Simulation summary

With PBEsol0, we obtain for Cd3Zn2S4Te [Imm2] a V/N of 24 Å^3/atom.
With DFT (LDA), we obtain for BeAuVO4 [I-4] a V/N of 12 Å^3/atom.
Calculations on K2NaRhF6 [Fm-3m] with r2SCAN+rVV10 (remark: doubtful) yield a hole eff. mass (directional harmonic avg.) of 5.967 m_0.
With DFT-r2SCAN, we obtain for Na8Se3S [Pm-3m] (remark: doubtful) a hole eff. mass (directional harmonic avg.) of 0.937 m_0.
With DFT-HSE06, we obtain for ScAuOSe [Cmme] a calculated band gap of 0.6 eV.
Calculations on CdZnTe2 [R3m] with bond-order (force field) yield a V/N of 31 Å^3/atom.
Calculations on InGa3N4 [R3m] with DFT-PBEsol yield a V/N of 12 Å^3/atom.
With MACE-MPA-0+D3(BJ) (machine-learned potential), we obtain for InSbS4 [P2/m] (remark: doubtful: it relaxed to a cell whose proportions differ from the given one's by over 8%) a V/N of 22 Å^3/atom.
Calculations on NbZr2C [Cmcm] with DFT-r2SCAN (remark: without LO-TO splitting) yield a maximum zone-center phonon frequency (no LO-TO splitting) of 492 cm⁻¹.
Calculations on HfW2TiSi4 [Pm] with DFT-HSE06 yield a calculated band gap of 0.0 eV.
Calculations on CoAsO4 [C2/m] (under 4 GPa) with rVV10 (remark: without LO-TO splitting) yield a maximum zone-center phonon frequency (no LO-TO splitting) of 635 cm⁻¹.
Calculations on Ti4C2SbAs [P-6m2] with DFT-PBEsol yield a C33 of 294.2 GPa, a C44 of 126.9 GPa, a Voigt-Reuss-Hill Poisson ratio ν_VRH of 0.262, an isotropic aggregate VP of 6.821 km s⁻¹, a polycrystalline transverse sound velocity of 3.875 km s⁻¹ and a Debye temperature from elastic wave velocities of 535.8 K.